Computed values

Task: estimate the r²SCAN+rVV10 result for a shorted capacitor of wurtzite Al0.67Sc0.33N (0001) between Mo(110) electrodes (8 cation planes thick, ordered alloy with zigzag chains of the rarer cation, bcc Mo strained to fit the film, abrupt single-domain model, with Nb in place of the metal of the electrode's first plane at its top interface, polarized away from the top interface, at the interface that the polarization points away from) (remark: not checked against measurements).
Answer: number of contacts from film Sc to electrode Nb, normalized by interface area 15.7 per nm², minimum d(Sc–Nb) across the interface (film Sc, electrode Nb) 2.81 Å and average Sc–Nb contact length (Sc in the film, Nb in the electrode) 3.36 Å